Formula	System	Theory	Remark	Result
surface reaction AlH(N(CH3)3)(ads) → AlH(ads) + N(CH3)3(ads) on Cu(111)	-	rev-vdW-DF2	this method missed its lab check	activation barrier from the adsorbed reactant 0.66 eV
formation of cyclo[C(CH2CH3)CH2CH2CH2CH2CH]* and H* from cyclo[C(CH2CH3)CH2CH2CH2CH2CH2]* on the Mo(111) facet	-	RPBE//rev-vdW-DF2	-	activation barrier from the adsorbed reactant 0.41 eV
bond cleavage in Ta(NH3)I2* yielding Ta(NH3)I* + I* on ε-TaN(10-11) terminated by N atoms	-	RPBE//rev-vdW-DF2	-	activation barrier from the adsorbed reactant 0.01 eV
reaction Rh(C2H4)(Cp)* → Rh(Cp)* + C2H4* on Rh(111)	-	rev-vdW-DF2	this method missed its lab check	activation barrier from the adsorbed reactant 0.44 eV
Ru(CH3NC(CH2)NCH3)* → Ru* + CH3NC(CH2)NCH3* on Ru(10-11)	-	r²SCAN+rVV10//rev-vdW-DF2	the same calculation in rev-vdW-DF2 missed its lab check	activation barrier from the adsorbed reactant 0.80 eV
the reaction MoO2(NH)Cl* → MoO2(HCl)N* on Mo/N-terminated β-Mo2N(001)	-	optB88-vdW//rev-vdW-DF2	the same calculation in rev-vdW-DF2 missed its lab check; the program warned about an electronic state	activation barrier from the adsorbed reactant 2.36 eV
reaction AlH3(N(CH3)3)* → AlH3* + N(CH3)3* on Al/Ni-terminated NiAl(110) precovered with 3.7 (Cp) per nm²	1.64 nm² of surface per periodic cell	rev-vdW-DF2	this method missed its lab check on clean surfaces' barriers; only an estimate, as no saddle converged	activation barrier from the adsorbed reactant 0.69 eV; energy of the transition state relative to the gas-phase reactant -0.26 eV
Co(CO)2* → Co(CO)* + CO* on Al/Co-terminated CoAl(110)	-	optB88-vdW//rev-vdW-DF2	the same calculation in rev-vdW-DF2 missed its lab check	activation barrier from the adsorbed reactant 0.56 eV
reaction Ir(MeCp)(chd)* → Ir(MeCp)* + chd* on Ir(211)	chd: 1,3-cyclohexadiene	r²SCAN+rVV10//rev-vdW-DF2	the same calculation in rev-vdW-DF2 missed its lab check; DFT didn't follow the whole path; an earlier saddle may be higher	activation barrier from the adsorbed reactant 0.49 eV; energy of the transition state relative to the gas-phase reactant -5.09 eV
*CF2C(O)CC(CF3)O → *CF3C(O)CC(CF)O + *F on theta-CuAl2(001) (Al-terminated)	-	optB88-vdW//rev-vdW-DF2	the same calculation in rev-vdW-DF2 missed its lab check; the surface itself rearranges	activation barrier from the adsorbed reactant 0.32 eV
Ti(NH3)F3* → TiF3* + NH3* on N/Ti-terminated TiN(100)	-	RPBE//rev-vdW-DF2	-	activation barrier from the adsorbed reactant 0.67 eV
SiBr3Cl* dissociation to SiBr2Cl* + Br* over Si-terminated TiSi(210) (lattice constants b < c < a)	-	r²SCAN+rVV10//rev-vdW-DF2	the same calculation in rev-vdW-DF2 missed its lab check; the saddle is mainly another motion than the bond's breaking	activation barrier from the adsorbed reactant 0.23 eV; energy of the transition state relative to the gas-phase reactant -0.52 eV
nitrogen loss from adsorbed CH2N (CH2N* → CH2* + N*) on the Si/Ti-terminated C54-TiSi2(131) slab with bulk axes a < b < c	-	RPBE//rev-vdW-DF2	-	activation barrier from the adsorbed reactant 1.41 eV
surface reaction AlH(N(CH3)3)(ads) → AlH(ads) + N(CH3)3(ads) on Ni(111)	-	optB88-vdW//rev-vdW-DF2	the same calculation in rev-vdW-DF2 missed its lab check; only an estimate, as no saddle converged; further bonds break past the saddle	activation barrier from the adsorbed reactant 1.20 eV
the reaction SiH2CH2CHCH2* → SiHCH2CHCH2* + H* on Co/Si-terminated CoSi2(110)	-	r²SCAN+rVV10//rev-vdW-DF2	the same calculation in rev-vdW-DF2 missed its lab check	activation barrier from the adsorbed reactant 0.20 eV
the reaction CHOH* → HCO* + H* on Si-terminated Mo3Si(110)	-	rev-vdW-DF2	this method missed its lab check	activation barrier from the adsorbed reactant 0.66 eV